First-principles data

Crystal	Case	Theory	Remark	Result
polar orthorhombic (Pca21) ZrO2 with Ca on 6.25% of the cation sites and compensating vacancies on 3.12% of the O sites	(001) film at +2% biaxial strain, one quasi-random Zr30Ca2O62 cell, lowest unconstrained path found for polarization reversal in 32 formula units	r2SCAN meta-GGA	not checked against measurements; the polar phase is strongly distorted; its saddle is one of uniform reversal	barrier height for polarization switching 16.7 meV per formula unit
wurtzite-structure AlN containing 16.7 at.% calcium and 16.7 at.% hafnium relative to total cations	(0001) film, biaxial strain ε = 0%, one Al32Ca8Hf8N48 quasirandom cell, lowest-lying unconstrained +P to −P path found, 48 f.u.	DFT-LDA	not checked against measurements	barrier height for polarization switching 41.4 meV per formula unit
Sr-doped polar orthorhombic (Pca2_1) HfO2 with Sr on 3.12% of cation sites, compensating vacancies on 1.56% and uncompensated vacancies on 1.56% of the O sites	zero stress, one Hf31SrO62 SQS supercell, coherent switching path through the t-phase	r2SCAN+rVV10	not checked against measurements; the tetragonal structure is distorted	barrier height for polarization switching 74.4 meV per formula unit; energy difference between the reversed and initial states at fixed dopant positions 39.3 meV per formula unit; Ps = ΔP/2 along the c axis 49.3 μC cm⁻²
polar orthorhombic (Pca21) HfO2 with Sc on 6.25% of the cation sites and V on 6.25% of the cation sites	zero stress, one Hf28Sc2V2O64 SQS supercell, coherent switching, oxygen moving across the cation planes, Pbcm pathway	HSE06 on r2SCAN+rVV10 geometries	not checked against measurements	barrier height for polarization switching 168.7 meV per formula unit
Nd-doped polar orthorhombic HfO2 (Pca2₁) with Nd on 6.25% of cation sites and charge-compensating vacancies on 1.56% of O sites	(111) film with εxx = εyy = 0% in the film plane, one Hf30Nd2O63 SQS supercell, homogeneous reversal, former spacer layers carrying the polarization afterwards and former polar layers acting as spacers	HSE06 on r2SCAN+rVV10 geometries	not checked against measurements	barrier height for polarization switching 62.6 meV per formula unit
polar orthorhombic (Pca21) HfO2 with Al on 6.25% of the cation sites and Mo on 3.12% of the cation sites	fully relaxed, one Hf29Al2MoO64 SQS, lowest unconstrained polarization switching pathway found for 32 f.u.	DFT (PBEsol)	not checked against measurements; the saddle is unconfirmed	barrier height for polarization switching 35.8 meV per formula unit
polar orthorhombic (Pca21) Hf0.75Zr0.25O2 with Ba on 3.12% of the cation sites and compensating vacancies on 1.56% of the O sites	stress-free, one quasi-random Hf23Zr8BaO63 cell, uniform polarization reversal with the polar and spacer layers swapping roles	r2SCAN+rVV10	not checked against measurements; another path to the same state is lower	barrier height for polarization switching 96.8 meV per formula unit
Sc-doped polar orthorhombic HfO2 (Pca2₁) with Sc on 6.25% of cation sites and charge-compensating vacancies on 1.56% of O sites	biaxially strained (-3%) (111) film, single Hf30Sc2O63 SQS, coherent polarization reversal through the tetragonal structure	r2SCAN meta-GGA	not checked against measurements	barrier height for polarization switching 35.0 meV per formula unit; energy difference between the reversed and initial states at fixed dopant positions 0.6 meV per formula unit; Ps = ΔP/2 along the c axis 52.9 μC cm⁻²